Computed values

δ-hafnium nitride | phonons alone in PBEsol, at 300 K | 300 K mean free path of conduction electrons: 6.1 nm
Ca2Pd3Ge [R-3m] | phonons alone in PBEsol, at 300 K | 300 K mean free path of conduction electrons: 15.9 nm
Ti4RhPd [Cmmm] | phonons alone in r2SCAN, at 300 K | 300 K mean free path of conduction electrons: 7.0 nm
HfCuGe2 [P4/nmm] | phonons alone in PBEsol, at 300 K | 300 K mean free path of conduction electrons: 7.4 nm
BaCu [P63/mmc] | phonons alone in PBEsol, at 300 K | 300 K mean free path of conduction electrons: 12.4 nm
TaPt2 [Immm] | phonons alone in PBEsol, at 300 K | 300 K mean free path of conduction electrons: 9.1 nm
ordered LaNiAs0.5P0.5 [P-6m2] | phonons alone in PBEsol, at 300 K | 300 K mean free path of conduction electrons: 8.5 nm
KNa2S [P-3m1] | phonons alone in PBEsol, at 300 K | 300 K mean free path of conduction electrons: 29.7 nm
NaAlGe [P4/nmm] | phonons alone in PBEsol, at 300 K | 300 K mean free path of conduction electrons: 5.7 nm
MgAl2Ge2 [P-3m1] | phonons alone in PBEsol, at 300 K | 300 K mean free path of conduction electrons: 6.7 nm
CaY2BiPo2 [P-3m1] | phonons alone in PBEsol, at 300 K | 300 K mean free path of conduction electrons: 11.1 nm
MgPdBi [F-43m] | phonons alone in PBEsol, at 300 K | 300 K mean free path of conduction electrons: 12.8 nm
tantalum carbide [P6_3/mmc] | phonons alone in PBEsol, at 300 K | 300 K mean free path of conduction electrons: 11.7 nm
La3GaCl3 [Pm-3m] | phonons alone in PBEsol, at 300 K | 300 K mean free path of conduction electrons: 16.3 nm
CaMg2Pt [Cmcm] | phonons alone in PBEsol, at 300 K | 300 K mean free path of conduction electrons: 11.6 nm
In3Te4 [R-3m] | phonons alone in PBEsol, at 300 K | 300 K mean free path of conduction electrons: 8.1 nm
Ti2H3 [P-4m2] | phonons alone in PBEsol, at 300 K | 300 K mean free path of conduction electrons: 4.7 nm
ZrNbGaC [P-6m2] | phonons alone in PBEsol, at 300 K | 300 K mean free path of conduction electrons: 5.7 nm
Re2N [P6_3/mmc] | phonons alone in r2SCAN, at 300 K | 300 K mean free path of conduction electrons: 5.9 nm
Pd2CuZn [Fm-3m] | phonons alone in r2SCAN, at 300 K | 300 K mean free path of conduction electrons: 60.4 nm
Sc2AsTe [P63/mmc] | phonons alone in PBEsol, at 300 K | 300 K mean free path of conduction electrons: 7.8 nm
BiThTe [P4/nmm] | phonons alone in PBEsol, at 300 K | 300 K mean free path of conduction electrons: 11.5 nm
NiAs-type titanium monoantimonide [P6_3/mmc] | phonons alone in PBEsol, at 300 K | 300 K mean free path of conduction electrons: 3.7 nm
V2ZnC [R-3m] | phonons alone in PBEsol, at 300 K | 300 K mean free path of conduction electrons: 5.1 nm
PtSc2N2 [I4/mmm] | phonons alone in PBEsol, at 300 K | 300 K mean free path of conduction electrons: 34.5 nm
RhPtBe2 [Fm-3m] | phonons alone in PBEsol, at 300 K | 300 K mean free path of conduction electrons: 37.6 nm
Pt2HfAl [P6_3/mmc] | phonons alone in PBEsol, at 300 K | 300 K mean free path of conduction electrons: 8.2 nm